## Ti2IrAu2 (Cmmm, #65)
DFT (r2SCAN) results
electric field gradient V_zz at Ti: 0.73 ×10²¹ V/m²
η of the EFG at Ti: 0.29
Ti quadrupolar coupling magnitude: 4.37 MHz
highest-frequency Ti NQR line: 0.928 MHz

## Heusler ErAg2In
DFT (r2SCAN) results
mean Bader atomic volume of erbium: 15.9 Å³
mean Bader atomic volume of silver: 22.0 Å³
mean Bader atomic volume of indium: 21.9 Å³